Calculated properties

Crystal  Space group  Case  Theory  Remark  Result
one Pd adatom at the triangular-microfaceted B step of the Cu(111) surface  -  -  transition-state theory on RPBE with r²SCAN+rVV10's prefactor  the same calculation in r2SCAN+rVV10 missed its lab check on barriers; only a scale, as the barrier is under 3 kT  per-path rate constant for adatom hopping on the terrace at 25 °C 3.9e+11 s⁻¹; per-path rate constant for adatom hopping on the terrace at 100 °C 5.3e+11 s⁻¹; per-path rate constant for adatom hopping on the terrace at 250 °C 7.5e+11 s⁻¹; per-path rate constant for adatom hopping on the terrace at 400 °C 9.1e+11 s⁻¹
sixfold-coordinated site on ScF3(100)  -  reaction Sc(NH3)* + 3 F* → Sc vacancy + ScF3(NH3)(g) at a top Sc atom (originally bonded to 6 F), A = 1.62 nm² per surface cell  rev-vdW-DF2//r²SCAN+rVV10  not checked against measurements; a state may be metastable; includes a rearrangement of the surface; the vacancy's form may be peculiar to r2SCAN+rVV10  ΔE_des of the etch product 4.12 eV
cubic Ni3Al  Pm-3m  randomly located nickel vacancy defects (V_Ni), 4% Ni-site defects, equivalent to 2.9 in every 100 lattice sites, spins initialized ferromagnetically, lattice vibrations neglected, direction-averaged  r²SCAN + Kubo-Greenwood on PBEsol geometries  the extrapolation to zero broadening is over 20% unsure; spin-orbit coupling, which is left out, would probably raise it; any ferromagnetism of this host is weak, and may not be real; this functional tends to overestimate metals' moments  single-spin-channel residual resistivity ρ_0 (spin parallel to the initial magnetisation) 32 micro-ohm cm; single-spin-channel residual resistivity ρ_0 (spin antiparallel to the initial magnetisation) 75 micro-ohm cm
single germanium adatom on the (111) surface of TiN with a full monolayer of oxygen where the next nitrogen layer would be  -  -  r²SCAN+rVV10  an idealized termination  closest O separation at the diffusion saddle point (lowest-barrier hop) 1.89 Å; perpendicular height at the transition state for the most favourable hop, referenced to the clean surface's highest atom 1.49 Å; net Bader charge at the saddle point of the lowest-energy hopping path 1.34 e; abs(μ_spin) on the adatom (Hirshfeld, easiest-hop saddle) 0.00 μ_B